Crystal, Space group, Method, Result
cubic HoAl2, "Fd-3m, No. 227", r2SCAN meta-GGA, nearest neighbours (Al–Al) 2.76 Å; nearest neighbours (Ho–Al) 3.23 Å
monoclinic Ca3Ni4Zn2, "C2/m, No. 12", r2SCAN meta-GGA, nearest neighbours (Ni–Zn) 2.39 Å; nearest neighbours (Ca–Ni) 2.75 Å
Li3Au, Fm-3m, r2SCAN meta-GGA, nearest neighbours (Li–Au) 2.71 Å; nearest neighbours (Li–Li) 2.71 Å
triclinic Sc2Se3, "P-1, No. 2", r2SCAN meta-GGA, nearest neighbours (Sc–Se) 2.67 Å
As2O3, C2, r²SCAN+rVV10, nearest neighbours (As–O) 1.77 Å
monoclinic Y4CoPd, "C2/c, No. 15", r2SCAN meta-GGA, nearest neighbours (Y–Co) 2.81 Å; nearest neighbours (Y–Pd) 2.91 Å
triclinic C20H24BrNO3, "P1, No. 1", r²SCAN+rVV10, nearest neighbours (C–H) 1.08 Å; nearest neighbours (C–O) 1.21 Å; nearest neighbours (C–N) 1.31 Å; nearest neighbours (C–C) 1.34 Å; nearest neighbours (C–Br) 1.90 Å
Mg3Pt2Hg, P4/mmm, r2SCAN meta-GGA, nearest neighbours (Mg–Pt) 2.70 Å; nearest neighbours (Hg–Hg) 3.06 Å
orthorhombic Y2Au3Si, "Pmm2, No. 25", r2SCAN meta-GGA, nearest neighbours (Au–Si) 2.48 Å; nearest neighbours (Au–Au) 2.73 Å; nearest neighbours (Y–Au) 3.04 Å
ReBe2, P63/mmc, r2SCAN meta-GGA, nearest neighbours (Be–Be) 2.15 Å; nearest neighbours (Re–Be) 2.54 Å
orthorhombic Cu3Au5, "Cmmm, No. 65", r2SCAN meta-GGA, nearest neighbours (Cu–Au) 2.63 Å; nearest neighbours (Au–Au) 2.78 Å
Li4Pb3O8, R-3m, r2SCAN meta-GGA, nearest neighbours (Li–O) 1.86 Å; nearest neighbours (Pb–O) 2.18 Å; nearest neighbours (Li–Li) 2.21 Å
tetragonal La2Pd2O5, "P4_2/m, No. 84", r2SCAN meta-GGA, nearest neighbours (Pd–O) 2.03 Å; nearest neighbours (La–O) 2.37 Å
cubic BaCu3As3, "Pm-3n, No. 223", r2SCAN meta-GGA, nearest neighbours (Cu–As) 2.36 Å; nearest neighbours (Ba–Cu) 3.73 Å
monoclinic LaSbO4, "P2_1/c, No. 14", r2SCAN meta-GGA, nearest neighbours (Sb–O) 1.94 Å; nearest neighbours (La–O) 2.36 Å
PuI3Br, Imma, r²SCAN+rVV10, nearest neighbours (Pu–Br) 2.85 Å; nearest neighbours (Pu–I) 2.90 Å
tetragonal Sc2NiAl, "P4/mmm, No. 123", r2SCAN meta-GGA, nearest neighbours (Sc–Ni) 2.73 Å; nearest neighbours (Sc–Al) 2.94 Å
trigonal W3Te2Se4, "P3m1, No. 156", r²SCAN+rVV10, nearest neighbours (W–Se) 2.55 Å; nearest neighbours (W–Te) 2.70 Å
Mg3Ge2, P43212, r2SCAN meta-GGA, nearest neighbours (Ge–Ge) 2.60 Å; nearest neighbours (Mg–Ge) 2.74 Å
trigonal SrCaAu2Ge2, "P-3m1, No. 164", r2SCAN meta-GGA, nearest neighbours (Au–Ge) 2.55 Å; nearest neighbours (Ca–Au) 3.21 Å; nearest neighbours (Sr–Ge) 3.38 Å
ScRhPtSn, F-43m, r2SCAN meta-GGA, nearest neighbours (Rh–Sn) 2.81 Å; nearest neighbours (Sc–Pt) 2.81 Å; nearest neighbours (Sc–Rh) 2.81 Å
rhombohedral Cs2AcIO6, "R-3m, No. 166", r2SCAN meta-GGA, nearest neighbours (I–O) 1.89 Å; nearest neighbours (Ac–O) 2.41 Å; nearest neighbours (Cs–O) 2.96 Å
monoclinic NaTl5I6, "C2/m, No. 12", r²SCAN+rVV10, nearest neighbours (Na–I) 3.23 Å; nearest neighbours (Tl–I) 3.44 Å
cubic MgGaBi, "F-43m, No. 216", r²SCAN+rVV10, nearest neighbours (Mg–Bi) 2.95 Å; nearest neighbours (Mg–Ga) 2.95 Å